We ran PBE0-D3(BJ) on the gas-phase reaction YCp2(OEt) → YCp2 + OEt and found that its d$_{reactant}$(Y-O), leaving ligand is 2.015 Å, its total bond order to the leaving ligand (Wiberg-Mayer analysis) is 0.95, its relaxed stretching force constant of the bond being broken is 288 N/m, its Bader charge of the leaving ligand in the reactant is -0.73 e and its vertical electronic dissociation energy (unrelaxed fragments) is 477 kJ mol⁻¹.

We ran PBE0-D3(BJ) on the gas-phase reaction Y(dmae)3 → Y(dmae)2 + dmae (dmae: 2-dimethylaminoethoxo) and found that its d$_{reactant}$(Y-O), leaving ligand is 2.124 Å, its d$_{reactant}$(Y-N), leaving ligand is 2.683 Å, its total bond order to the leaving ligand (Wiberg-Mayer analysis) is 0.90, its Bader charge of the leaving ligand in the reactant is -0.75 e and its vertical electronic dissociation energy (unrelaxed fragments) is 554 kJ mol⁻¹.

When the gas-phase reaction YCp2(OiPr) → YCp2 + OiPr is calculated with PBE0-D3(BJ), the d$_{reactant}$(Y-O), leaving ligand is 2.014 Å, the total bond order to the leaving ligand (Wiberg-Mayer analysis) is 0.96, the relaxed stretching force constant of the bond being broken is 290 N/m, the Bader charge of the leaving ligand in the reactant is -0.73 e and the vertical electronic dissociation energy (unrelaxed fragments) is 483 kJ mol⁻¹.